First-principles data

## (0001) surface of β-Si3N4 with 6.0 OH and 6.0 NH groups per square nanometre, reaction O-H* + RuCpEt(CO)2 → O-RuEt(CO)2* + CpH (RuCpEt(CO)2 = dicarbonyl(cyclopentadienyl)(ethyl)ruthenium), in-plane cell area 1.50 nm², pressure of the gas 10 Pa
transition-state theory on optB88-vdW//r2SCAN+rVV10 results
remark: r2SCAN+rVV10 missed its lab check on sticking probabilities; the slab has a lower form; with estimated vibrations
log10(net TOF / s⁻¹) at 150 °C, without competing reactions: -10.6
log10(net TOF / s⁻¹) at 250 °C, without competing reactions: -8.5
log10(net TOF / s⁻¹) at 350 °C, without competing reactions: -7.2
log10(net TOF / s⁻¹) at 450 °C, without competing reactions: -6.3

## methylated amorphous SiO2 with 2.8 Si-CH3/nm² and 1.4 OH/nm² (model of SiOCH), reaction Ru(tmm)(CO)3 → Ru(tmm)(CO)2* + CO (Ru(tmm)(CO)3 = tricarbonyl(trimethylenemethane)ruthenium) at a full inhibitor layer of pivalic acid (bound by tBuCOOH + OH* → C5H9O2* + H2O; 0.7 per nm²), in-plane cell area 1.45 nm², pressure of the gas 10 Pa
transition-state theory on optB88-vdW//r2SCAN+rVV10 results
remark: not checked against measurements; a spectator ligand has slipped on or left its metal; from a constrained structure, not a true saddle; one patch of a glass that a learned potential made; the constraint may raise the top; the slab may have a lower form; the true top may be higher; with estimated vibrations
log10(net TOF / s⁻¹) at 150 °C, without competing reactions: -18.7
log10(net TOF / s⁻¹) at 250 °C, without competing reactions: -15.2
log10(net TOF / s⁻¹) at 350 °C, without competing reactions: -12.9

## clean molybdenum (110) surface, reaction MoCl5 → MoCl4* + Cl* at a full inhibitor layer of aniline (bound by aniline → C6H6N* + ½ H2; 2.6 per nm²), less one molecule per cell,, in-plane cell area 1.54 nm², pressure of the gas 10 Pa
transition-state theory on rev-vdW-DF2//r2SCAN+rVV10 results
remark: not checked against measurements; an upper limit; with estimated vibrations
log10(net TOF / s⁻¹) at 250 °C, without competing reactions: 4.1
log10(net TOF / s⁻¹) at 400 °C, without competing reactions: 4.1
log10(net TOF / s⁻¹) at 550 °C, without competing reactions: 4.0

## clean ruthenium (0001) surface, reaction HfI4 → HfI3* + I* at a full inhibitor layer of (dimethylamino)trimethylsilane (bound by SiMe3(NMe2) → SiC5H14N* + ½ H2; 1.9 per nm²), in-plane cell area 1.57 nm², pressure of the gas 10 Pa
transition-state theory on optB88-vdW//r2SCAN+rVV10 results
remark: not checked against measurements; from a constrained structure, not a true saddle; other bonds change too; the inhibitors move aside, over an unknown barrier; the top may be a constrained point on the way into the layer; with estimated vibrations
log10(net TOF / s⁻¹) at 150 °C, without competing reactions: 3.4
log10(net TOF / s⁻¹) at 250 °C, without competing reactions: 2.6
log10(net TOF / s⁻¹) at 350 °C, without competing reactions: 2.1